Relaxed structures from a DFT study of S on C's site next to a vacancy of C in C (Fd-3m)

They can include metastable forms, forms that only their symmetry keeps from distorting, and reference structures, such as a clean host or a free molecule. Many lattices were held, and may come from another functional. Learned potentials proposed many of the starting structures, and made any amorphous part.

A supercell with the defect (214 C and 1 S atoms, charge -2), relaxed in r2SCAN:
215
Lattice="0 0 10.6793 0 -10.6793 0 10.6793 0 0" pbc="T T T"
C 0.444 -10.24 0.445
C 4.004 -10.233 0.443
C 7.565 -10.235 0.444
C 2.222 -8.455 0.442
C 5.785 -8.455 0.442
C 9.334 -8.466 0.443
C 0.427 -6.699 0.435
C 4.037 -6.706 0.369
C 7.563 -6.674 0.443
C 5.785 -4.891 0.442
C 9.349 -4.898 0.448
C 4.029 -3.097 0.435
C 7.57 -3.113 0.445
C 2.228 -1.34 0.448
C 5.796 -1.324 0.443
C 9.345 -1.335 0.45
C 0.462 -3.132 0.469
S 2.67 -5.339 0.889
C 10.223 -9.355 1.337
C 3.111 -9.34 1.331
C 6.674 -9.344 1.33
C 1.311 -7.582 1.345
C 8.449 -7.566 1.334
C 4.878 -7.547 1.31
C 6.67 -5.781 1.331
C 10.234 -5.788 1.337
C 4.913 -3.98 1.345
C 8.456 -4.005 1.336
C 3.118 -2.224 1.337
C 6.685 -2.214 1.336
C 10.234 -2.225 1.337
C 1.336 -0.447 1.336
C 4.896 -0.44 1.334
C 8.454 -0.444 1.335
C 1.303 -3.973 1.411
C 2.224 -10.233 2.224
C 5.782 -10.228 2.222
C 9.339 -10.238 2.225
C 0.428 -8.471 2.222
C 7.558 -8.452 2.222
C 3.993 -8.438 2.213
C 5.768 -6.663 2.213
C 9.34 -6.676 2.225
C 0.427 -4.886 2.248
C 7.563 -4.893 2.224
C 2.216 -3.097 2.248
C 5.801 -3.098 2.222
C 9.342 -3.114 2.229
C 0.444 -1.333 2.229
C 4.006 -1.33 2.225
C 7.568 -1.329 2.225
C 2.147 -6.707 2.255
C 4.037 -4.817 2.255
C 1.329 -9.347 3.116
C 4.887 -9.332 3.107
C 8.449 -9.343 3.114
C 6.662 -7.557 3.107
C 10.226 -7.567 3.117
C 3.089 -7.549 3.098
C 1.311 -5.795 3.132
C 4.879 -5.759 3.098
C 8.449 -5.784 3.116
C 3.125 -3.981 3.132
C 6.677 -3.999 3.116
C 10.219 -4.007 3.131
C 1.337 -2.209 3.13
C 4.897 -2.217 3.117
C 8.454 -2.222 3.117
C 3.114 -0.44 3.116
C 6.673 -0.439 3.114
C 10.232 -0.445 3.117
C 0.443 -10.236 4.007
C 4.003 -10.228 4.001
C 7.562 -10.232 4.003
C 2.223 -8.455 4.005
C 9.339 -8.455 4.004
C 5.778 -8.448 3.997
C 0.429 -6.673 4.02
C 3.993 -6.663 3.987
C 7.558 -6.672 4.001
C 2.223 -4.892 4.004
C 5.785 -4.892 4.005
C 9.334 -4.893 4.015
C 0.443 -3.113 4.012
C 4.003 -3.099 4.02
C 7.566 -3.113 4.007
C 2.223 -1.325 4.015
C 5.785 -1.329 4.004
C 9.344 -1.335 4.007
C 3.111 -9.344 4.894
C 6.671 -9.34 4.891
C 10.232 -9.345 4.895
C 1.33 -7.566 4.897
C 4.887 -7.556 4.882
C 8.449 -7.564 4.893
C 3.111 -5.781 4.89
C 6.674 -5.78 4.894
C 10.224 -5.787 4.905
C 1.334 -4.004 4.899
C 4.896 -3.999 4.897
C 8.452 -4.004 4.901
C 3.117 -2.214 4.905
C 6.675 -2.222 4.895
C 10.234 -2.225 4.9
C 1.334 -0.442 4.9
C 4.894 -0.439 4.893
C 8.453 -0.444 4.895
C 2.224 -10.235 5.785
C 5.784 -10.231 5.781
C 9.344 -10.236 5.785
C 0.443 -8.457 5.785
C 4.002 -8.451 5.778
C 7.561 -8.454 5.781
C 2.224 -6.674 5.783
C 5.782 -6.672 5.778
C 9.338 -6.675 5.787
C 0.444 -4.896 5.789
C 4.004 -4.893 5.783
C 7.565 -4.894 5.785
C 2.226 -3.114 5.789
C 5.788 -3.112 5.785
C 9.347 -3.116 5.79
C 0.446 -1.337 5.79
C 4.005 -1.329 5.787
C 7.566 -1.334 5.785
C 1.334 -9.351 6.672
C 4.894 -9.342 6.669
C 8.453 -9.345 6.673
C 3.114 -7.566 6.67
C 6.672 -7.564 6.669
C 10.231 -7.567 6.674
C 1.335 -5.786 6.676
C 4.896 -5.784 6.67
C 8.454 -5.785 6.674
C 3.116 -4.005 6.676
C 6.681 -4.004 6.672
C 10.237 -4.007 6.681
C 1.337 -2.228 6.681
C 4.897 -2.222 6.674
C 8.457 -2.225 6.677
C 3.115 -0.444 6.674
C 6.675 -0.444 6.673
C 10.235 -0.448 6.677
C 0.446 -10.24 7.566
C 4.005 -10.237 7.558
C 7.566 -10.235 7.564
C 2.223 -8.465 7.554
C 5.785 -8.454 7.559
C 9.344 -8.457 7.564
C 0.444 -6.68 7.562
C 4.005 -6.675 7.56
C 7.567 -6.675 7.558
C 2.228 -4.898 7.569
C 5.795 -4.893 7.554
C 9.345 -4.899 7.565
C 0.453 -3.123 7.577
C 4.01 -3.114 7.562
C 7.57 -3.115 7.566
C 2.229 -1.335 7.565
C 5.787 -1.334 7.564
C 9.348 -1.339 7.568
C 3.116 -9.355 8.444
C 1.337 -7.581 8.439
C 4.897 -7.567 8.447
C 6.685 -5.786 8.444
C 4.911 -4.007 8.439
C 10.234 -9.35 8.454
C 6.675 -9.344 8.452
C 8.453 -7.567 8.452
C 3.117 -5.787 8.455
C 10.233 -5.787 8.454
C 1.347 -4.016 8.471
C 8.461 -4.007 8.457
C 3.117 -2.224 8.454
C 6.68 -2.224 8.454
C 10.241 -2.232 8.461
C 1.337 -0.452 8.457
C 4.897 -0.444 8.452
C 8.457 -0.448 8.455
C 2.225 -10.239 9.343
C 5.787 -10.235 9.342
C 9.346 -10.24 9.345
C 0.442 -8.462 9.342
C 4.002 -8.47 9.328
C 7.565 -8.457 9.342
C 2.215 -6.698 9.327
C 5.8 -6.672 9.328
C 9.342 -6.68 9.343
C 4.029 -4.884 9.327
C 7.569 -4.895 9.343
C 5.793 -3.112 9.342
C 4.01 -1.332 9.343
C 7.57 -1.337 9.345
C 0.461 -4.92 9.36
C 2.25 -3.131 9.36
C 9.357 -3.122 9.352
C 0.453 -1.347 9.352
C 8.451 -9.35 10.234
C 1.334 -9.349 10.234
C 4.895 -9.347 10.229
C 3.124 -7.582 10.211
C 6.677 -7.565 10.229
C 10.218 -7.581 10.236
C 1.302 -5.862 10.204
C 4.912 -5.794 10.211
C 8.456 -5.786 10.235
C 3.193 -3.972 10.204
C 6.679 -4.004 10.234
C 10.251 -4.016 10.246
C 1.347 -2.242 10.246
C 4.911 -2.208 10.236
C 8.461 -2.227 10.237
C 10.237 -0.452 10.237
C 3.116 -0.446 10.235
C 6.68 -0.442 10.234
